[r2SCAN meta-GGA] cubic nickel monoaluminide [Pm-3m], F-O pair (both atoms off-center substitutionals on Ni sites), CsCl type structure, 108-site supercell, 2.35 Å apart, on lattice sites 2.86 Å apart, sharing no host neighbours, F beside 2 Al, O beside 4 Al and 1 Ni: change in relaxation volume upon pair formation = -1.0 Å^3, max. displacement of a matrix atom = 0.33 Å, Bader charge on F = -1.01 e, shortest F-Al interatomic distance = 1.87 Å, F off-site displacement = 1.12 Å, Bader charge on O = -1.69 e
[r2SCAN meta-GGA] cubic copper [Fm-3m], pair of substitutional iridium (replacing copper) and interstitial nitrogen atoms, 108-site supercell, 4.07 Å apart, sharing 1 host neighbour, N beside 6 Cu: change in relaxation volume upon pair formation = -0.3 Å^3, max. displacement of a matrix atom = 0.16 Å, Bader charge on Ir = -0.68 e, shortest Ir-Cu interatomic distance = 2.52 Å, Ir off-site displacement = 0.04 Å, Bader charge on N = -1.21 e